First-principles data

C3GaTi4 MAX phase
functional: r2SCAN
shear modulus: 149 GPa
Young's modulus: 353 GPa

rhombohedral CaN2Zr(10-14) (R-3m, no. 166)
functional: r2SCAN
surface energy: 1.1 J/m²